First-principles data

compound	space group	case	theory	result
Ba2YGaTe5	Cmc21	-	AMSET without the carriers' screening of phonons (r2SCAN's bands fitted to HSE06's, with spin-orbit coupling)	relative contribution of polar optical phonons to electron scattering in the pure crystal at 300 K 97 %; AMSET n-type PF_best/PF_worst at 300 K and the optimal doping for the best axis 1000; n-type PF_max at 300 K (AMSET, best axis) 6.7 μW/(cm K²); AMSET n-type conductivity at 300 K for n = 10¹⁹ cm⁻³ 84 S/cm; AMSET-calculated mobility at 300 K for an electron concentration of 10¹⁹ cm⁻³ 53 cm² V⁻¹ s⁻¹
orthorhombic ordered CdSe₀.₇₅S₀.₂₅	Pmn2₁, no. 31	-	AMSET without the carriers' screening of phonons (r2SCAN's bands fitted to HSE06's, with spin-orbit coupling)	relative contribution of polar optical phonons to electron scattering in the pure crystal at 300 K 94 %; AMSET n-type PF_best/PF_worst at 300 K and the optimal doping for the best axis 1.1; n-type PF_max at 300 K (AMSET, best axis) 2.6 μW/(cm K²); AMSET n-type conductivity at 300 K for n = 10¹⁹ cm⁻³ 296 S/cm; AMSET-calculated mobility at 300 K for an electron concentration of 10¹⁹ cm⁻³ 185 cm² V⁻¹ s⁻¹
PbLa2Te4	C2/m	-	AMSET without the carriers' screening of phonons (r2SCAN's bands fitted to HSE06's, with spin-orbit coupling)	relative contribution of polar optical phonons to electron scattering in the pure crystal at 300 K 98 %; AMSET n-type PF_best/PF_worst at 300 K and the optimal doping for the best axis 333.4; n-type PF_max at 300 K (AMSET, best axis) 7.0 μW/(cm K²); AMSET n-type conductivity at 300 K for n = 10¹⁹ cm⁻³ 45 S/cm; AMSET-calculated mobility at 300 K for an electron concentration of 10¹⁹ cm⁻³ 28 cm² V⁻¹ s⁻¹
monoclinic CuTaO₃	C2/m, no. 12	temperature: 300, bands: hse06, carriers: electrons, doping: 19	AMSET without the carriers' screening of phonons (r2SCAN's bands fitted to HSE06's, with spin-orbit coupling)	relative contribution of polar optical phonons to electron scattering in the pure crystal at 300 K 53 %; 1/τ_POP (electrons, pure crystal, 300 K) 84.3 per ps; n-type Seebeck coefficient S (10¹⁹ cm⁻³, 300 K, AMSET) -508 μV/K